Computed values

With optB86b-vdW, we obtain for Ir3RuRh6Ni2Al12 (space group #42) (remark: doubtful: it includes the strain energy of another functional's geometry) an excess enthalpy over a mechanical mixture of Pmmm Ru2Rh3NiAl6 and Pmmm Ir2Rh3NiAl6 of -8.673 meV atom⁻¹.
With optB86b-vdW, we obtain for IrRuRh3NiAl6 (space group #69) (remark: doubtful: it includes the strain energy of another functional's geometry) an excess enthalpy over a mechanical mixture of Pmmm Ru2Rh3NiAl6 and Pmmm Ir2Rh3NiAl6 of -14.02 meV atom⁻¹.